crystal; symmetry; method; formation energy [eV per atom]
magnesium indium germanide (Mg3In3Ge2); Pm; PET-MAD-S 1.6 (machine-learned potential); -0.05